Calculated properties

- ilmenite-type MnNiO3 [R-3]: the spin-polarised Bethe-Salpeter equation (on G0W0's levels from HSE06) lowest d–d excitation energy from the Bethe–Salpeter equation 1.15 eV
- pyrochlore V2Y2O7: the spin-polarised Bethe-Salpeter equation (on G0W0's levels from HSE06) lowest d–d excitation energy from the Bethe–Salpeter equation 0.41 eV